Simulation summary

Task: estimate the DFT (PBEsol) result for half-Heusler CuMgSn (compare: mixture).
Answer: DFT energy gap at the PBEsol level 0.00 eV

Q: What does DFT (PBEsol) give for orthorhombic ordered K0.5Na0.5Cl [Imma, #74] (compare: mixture)?
A: The DFT energy gap at the PBEsol level is 4.83 eV.